1. cubic HgS (mercury sulfide) [Pm-3n]: hybrid DFT (HSE06) calculated minimum direct band gap 0.68 eV, calculated band gap in the presence of spin-orbit coupling 0.65 eV, calculated spin-orbit-corrected direct band-gap energy 0.65 eV [lab value: HgS (P3121): band gap 2.0 eV (red form); HgS (red HgS, P3121): band gap 2.1 eV]